DFT results

Formula & Space group & Method & Minimum over directions of the phonon-limited resistivity ρ at 300 K (r2SCAN, with SOC correction if any) [μΩ cm] \\
\hline
RuB2 & Pmmn & r2SCAN meta-GGA & 23.02 \\